DFT results

| compound | symmetry | case | functional | remark | result |
|---|---|---|---|---|---|
| WC | P6̄m2 | bound S–vacancy pair, with the vacancy on the W site,, S adjacent to 2 C, relative to the defect-free crystal and gas-phase S₂, pure W as reservoir for the removed W | PBEsol on rescaled r2SCAN geometries | not checked against measurements | solution energy E_sol excluding zero-point energy 5.79 eV; ΔE_sol (with r2SCAN ZPE correction) 5.82 eV |
| HfC | Fm3̄m | Si replacing C | PBEsol on r2SCAN geometries | not checked against measurements | solution energy of Si relative to bulk Si and diamond 2.98 eV |
| HfN | Fm3̄m | Ge replacing N | DFT-r2SCAN | not checked against measurements | E_sol(Ge) vs. bulk Ge and N₂ 6.34 eV |
| Al₂Au | Fm3̄m | Sn replacing Au | PBEsol on r2SCAN geometries | not checked against measurements | heat of solution of tin (references: bulk Sn and bulk Au) 2.09 eV |
| TaN | P6̄m2 | bound S–vacancy pair, with the vacancy on the N site,, S neighbouring 6 Ta and 8 N, vacancy creation included, S from H₂S precursor giving off H₂, N removed to its elemental phase | r2SCAN+rVV10 on rescaled r2SCAN geometries | not checked against measurements | solution energy E_sol excluding zero-point energy 3.11 eV; ΔE_sol (with r2SCAN ZPE correction) 3.06 eV |
| extra Mg atom in H-free amorphous silicon oxycarbide with 9% C | - | charge state q = 0, lowest-energy site per supercell, averaged over supercells | PBEsol on r2SCAN geometries | not checked against measurements; the glass is a bond-switching model | E_sol vs. bulk Mg -0.30 eV; E_sol vs. isolated Mg atom -2.02 eV |
| Mo₂C | Pbcn | Nb replacing Mo | PBEsol on r2SCAN geometries | not checked against measurements | heat of solution of niobium (references: bulk Nb and bulk Mo) -0.67 eV |
| Pd₂Si | P6̄2m | Ag replacing Si, energetically preferred site among the inequivalent ones | optB86b-vdW on r2SCAN geometries | not checked against measurements | heat of solution of silver (references: bulk Ag and bulk Si) 1.96 eV |